1. YGa$_{4}$ScN$_{6}$ (P3m1): WC (remark: doubtful) hole effective mass (harmonic mean over directions) 1.200 m_e
2. NaLiCdSiS2Se2 (P1): PET-MAD-S 1.6 (machine-learned potential) Voigt–Reuss–Hill shear modulus 12.85 GPa, Young's modulus E in the Hill approximation 34.53 GPa, Voigt-Reuss-Hill Poisson ratio ν$_{VRH}$ 0.343, longitudinal acoustic velocity (polycrystalline average) 3.976 km/s, shear sound speed (polycrystalline) 1.942 km/s, Debye temperature from elastic constants 225.5 K
3. LaSc3S4 (Pm-3m): DFT (PBEsol) mean density of states in a window of roughly ±0.2 eV centred on E$_{F}$ 0.555 states/eV per atom
4. ZnAlPS (R3m), +2% (10$\bar{1}$0) biaxial strain: DFT (PBEsol) E$_{strain}$ 6.919 meV/atom, mean in-plane stress σ$_{∥}$ (positive = tensile) 2.954 GPa
5. AgCuAl$_{2}$O$_{4}$ (P$\bar{6}$m2), -0.5% (0001) biaxial strain: vdW-DF-cx calculated band-gap energy 1.16 eV
6. HfAsBi (P4/nmm): PET-OMat-S (machine-learned potential) V/N 24.2 Å3/atom
7. SrBeSbH (P3m1), constrained to the CaBeSbH lattice: r2SCAN meta-GGA mean distance to the closest neighbouring atom 1.940 Å, average Sr-site bond length (3 nearest neighbors) 2.424 Å
8. Hf$_{2}$GaC (R$\bar{3}$m), +1.5% strain along the [11$\bar{2}$0] axis, no transverse cell relaxation: r2SCAN meta-GGA mean density of states in a window of roughly ±0.2 eV centred on E$_{F}$ 0.262 states/eV per atom, average electron speed at the Fermi level 6.888 10⁵ m/s, E$_{strain}$ 3.453 meV/atom, applied uniaxial stress (σ > 0 for tension) 4.514 GPa
9. ZnSbAs$_{2}$ (Cm): HSE06 hybrid DFT (remark: doubtful: it includes the strain energy of another functional's geometry) E$_{form}$ 0.03 eV/atom
10. CdSiN2 (I-42d), at 4 GPa: r2SCAN meta-GGA V/N 11.6 Å3/atom
11. AuSn$_{2}$ (Pnnm): BEEF-vdW (remark: doubtful: it relaxed to a cell whose proportions differ from the given one's by over 8%) minimum optical phonon frequency ω$_{min}$ at the Γ point (imaginary modes negative) 37.32 cm^-1
12. Zn$_{4}$S$_{2}$SeTe (P3m1): BEEF-vdW (remark: without LO-TO splitting) highest phonon wavenumber at q = 0 (without LO–TO splitting) 311 cm^-1
13. Sc$_{2}$Co$_{3}$Ga (R$\bar{3}$m), +1% axial strain in the [1$\bar{1}$00] direction: PET-OMat-S (machine-learned potential) (remark: without LO-TO splitting) highest phonon wavenumber at q = 0 (without LO–TO splitting) 333 cm^-1
14. In$_{2}$Ga$_{3}$As$_{4}$Sb (Cm): GFN1-xTB (tight binding) Voigt–Reuss–Hill shear modulus 20.81 GPa, Young's modulus E in the Hill approximation 55.87 GPa, Voigt-Reuss-Hill Poisson ratio ν$_{VRH}$ 0.342, estimated Vickers hardness (empirical correlation) 3.142 GPa, longitudinal acoustic velocity (polycrystalline average) 3.936 km/s, shear sound speed (polycrystalline) 1.928 km/s
15. MgVO$_{2}$ (C2/m), -1% axial strain in the [100] direction: PBEsol+U maximum spin magnetic moment on a single atom 2.595 μB
16. Li$_{3}$BiS$_{4}$ (I$\bar{4}$2m): r2SCAN meta-GGA (remark: without LO-TO splitting) highest phonon wavenumber at q = 0 (without LO–TO splitting) 387 cm^-1
17. K$_{2}$NaRhH$_{6}$ (P$\bar{3}$m1): r2SCAN meta-GGA m$_{e}$* 0.77 m_e
18. Na2CdPbO4 (I-42m): DFT (PBEsol) E$_{form}$ -1.16 eV/atom
19. La$_{2}$IrAg (R3m): PET-OMat-S (machine-learned potential) elastic modulus C$_{44}$ 23.55 GPa, Voigt-Reuss-Hill Poisson ratio ν$_{VRH}$ 0.316, longitudinal acoustic velocity (polycrystalline average) 2.985 km/s, shear sound speed (polycrystalline) 1.549 km/s, Debye temperature from elastic constants 166.9 K
20. Ti3Zn2Ga (P4/mmm): r2SCAN meta-GGA minimum optical phonon frequency ω$_{min}$ at the Γ point (imaginary modes negative) 107.4 cm^-1
21. Rb2ZrCl4Br2 (I4/m): TASK (remark: doubtful) m$_{e}$* 3.16 m_e
22. Pd2Ge (P4/nmm): HSE06 hybrid DFT mean density of states in a window of roughly ±0.4 eV centred on E$_{F}$ 0.156 states/eV per atom
23. PdPtTe$_{2}$ (Pmmm): r2SCAN meta-GGA V/N 26.8 Å3/atom
24. CdMnSe$_{2}$ (Pmm2): r2SCAN meta-GGA (remark: not the ground state) E$_{form}$ -0.84 eV/atom